Simulation summary

SiH3CH3 adspecies on the Si-terminated (011) surface of IrSi (cell axes b < a < c) by rev-vdW-DF2 => C-H bond length of the adsorbed species 1.10 Å, C-Si bond length of the adsorbed species 1.86 Å, maximum Si–H bond distance in the adsorbate 1.54 Å
CH4 adsorbed on Ir(111) precovered with 5.8 CH3C per nm², 1.03 nm² cell by rev-vdW-DF2 => C-H bond length of the adsorbed species 1.10 Å
SiI3CH3/t-MoSi2(112) (Si-terminated) by rev-vdW-DF2 => C-H bond length of the adsorbed species 1.10 Å, C-Si bond length of the adsorbed species 1.87 Å, maximum Si–I bond distance in the adsorbate 2.50 Å
adsorbed CH3F on Rh(211) by rev-vdW-DF2 => C-H bond length of the adsorbed species 1.10 Å, C-F bond length of the adsorbed species 1.43 Å
C2H6/C49-TiSi2(021) (Si-terminated, a < c < b) by rev-vdW-DF2 => C-H bond length of the adsorbed species 1.10 Å, intra-adsorbate C–C bond length 1.53 Å
Ni(CH2CHCH2)2 adsorbed on Ni-terminated δ-Ni2Si(100) (axes b < a < c) by rev-vdW-DF2 => C-H bond length of the adsorbed species 1.15 Å
Al(CH2CHCH2)(N(CH3)2) on CoAl(110), mixed Al/Co termination by rev-vdW-DF2 => C-H bond length of the adsorbed species 1.17 Å, longest C-C bond length in the adsorbate 1.51 Å, Al-C bond length of the adsorbed species 2.00 Å, Al-N bond length of the adsorbed species 1.96 Å, C-N bond length of the adsorbed species 1.48 Å
C2H6 on Si-terminated CoSi2(111) by rev-vdW-DF2 => C-H bond length of the adsorbed species 1.10 Å, intra-adsorbate C–C bond length 1.53 Å
CH3F/t-WSi2(112) (Si-terminated) by rev-vdW-DF2 => C-H bond length of the adsorbed species 1.10 Å, C-F bond length of the adsorbed species 1.41 Å
Ru(tmm)(CO)2 adsorbed on Ru(10-11), tmm: trimethylenemethane by rev-vdW-DF2 => C-H bond length of the adsorbed species 1.15 Å, maximum C–O bond distance in the adsorbate 1.31 Å
C2H6/θ-CuAl2(001) (Al-terminated) by rev-vdW-DF2 => C-H bond length of the adsorbed species 1.10 Å, intra-adsorbate C–C bond length 1.53 Å
Ru(C2H5)Cl3 adsorbed on Al-terminated RuAl(100) by rev-vdW-DF2 => C-H bond length of the adsorbed species 1.16 Å, maximum Ru–Cl bond distance in the adsorbate 2.54 Å
Ta(N(CH3)2)3N adsorbed on N-terminated ε-TaN(10-11) by rev-vdW-DF2 => C-H bond length of the adsorbed species 1.15 Å